First-principles data

interstitial Pt in organosilicate glass (SiCOH) with CH2 making up a quarter of the inter-silicon bridges, EF = (E_VBM + E_CBM)/2 by HSE06 on r2SCAN geometries (remark: not checked against measurements; the glass is a bond-switching model) -> ground-state charge state 0.00 e
rhodium interstitial in amorphous Si2N2O, EF = (E_VBM + E_CBM)/2 by HSE06 on r2SCAN geometries (remark: not checked against measurements; a learned potential made the glass; no lower charge was tried; the guest binds to a flaw of the glass in some cells) -> ground-state charge state 0.00 e
an extra La atom in amorphous SrTiO3, Fermi level at mid-gap by r2SCAN (remark: not checked against measurements; a learned potential made the glass) -> ground-state charge state 3 e
extra Sc atom in hydrogenated amorphous silicon carbide (SiC:H) with 42% H, EF = (E_VBM + E_CBM)/2 by r2SCAN+rVV10 on r2SCAN geometries (remark: not checked against measurements; the glass is a bond-switching model; no lower charge was tried; charge or spin leaves the guest in some cells) -> ground-state charge state 0.00 e
cobalt interstitial in amorphous Hf2Si2O5N2, EF = (E_VBM + E_CBM)/2 by DD-PBE0 on r2SCAN geometries (remark: not checked against measurements; a learned potential made the glass) -> ground-state charge state 2 e
rhodium interstitial in amorphous LaAlO3, EF = (E_VBM + E_CBM)/2 by r2SCAN (remark: not checked against measurements; a learned potential made the glass) -> ground-state charge state 1 e
an extra Ir atom in densified amorphous SiO2, Fermi level at mid-gap by PBEsol on r2SCAN geometries (remark: not checked against measurements; the glass is a bond-switching model) -> ground-state charge state 0.00 e
molybdenum interstitial in amorphous GeSe, EF = (E_VBM + E_CBM)/2 by HSE06 on r2SCAN geometries (remark: not checked against measurements; a learned potential made the glass; no lower charge was tried) -> ground-state charge state 0.00 e
hexagonal carborundum [P63mc, no. 186], C_Si at a 30° Si-core Shockley partial on the (0001) basal plane, 4H polytype, Burgers vector 1/3⟨1-100⟩, line along ⟨11-20⟩, glide plane (0001), core structure: glide set, with its core atoms paired along the line, one defect per 12.3 Å of line by HSE06 on r2SCAN geometries (remark: not checked against measurements) -> equilibrium charge state q at the dislocation core for EF = E_VBM + Eg/2 0.00 e, stable q (bulk site, EF − EV = Eg/2) 0.00 e, (+2/0) transition level above the bulk valence band maximum for the defect at the dislocation core 0.94 eV
zirconium interstitial in amorphous HfO2, EF = (E_VBM + E_CBM)/2 by DD-PBE0 on r2SCAN geometries (remark: not checked against measurements; a learned potential made the glass) -> ground-state charge state 4 e
an extra Ag atom in amorphous ZrSiO4, Fermi level at mid-gap by DD-PBE0 on r2SCAN geometries (remark: not checked against measurements; a learned potential made the glass) -> ground-state charge state 1 e
rhodium interstitial in amorphous ZnSnO3, EF = (E_VBM + E_CBM)/2 by DD-PBE0 on r2SCAN geometries (remark: not checked against measurements; a learned potential made the glass) -> ground-state charge state 3 e